First-principles data

Q: What does HSE06 hybrid DFT give for Si on V's site in SrSnV2O8 [C2/c] (remark: further charges may be stable)?
A: The transition level above valence band (+1/0) is 0.61 eV and the transition level below conduction band (+1/0) is 4.24 eV.

Task: estimate the HSE06 hybrid DFT result for the Gaᵢ defect in MgGaF₅ [C222₁].
Answer: transition level above valence band (+3/+1) 5.48 eV and transition level below conduction band (+3/+1) 2.86 eV